In₆PSb₂As₃ (#5) by HSE06 (remark: doubtful: it includes the strain energy of another functional's geometry) → energy of mixing from In6PAs5 and In6PSb5 in the C222 structure 13.61 meV/atom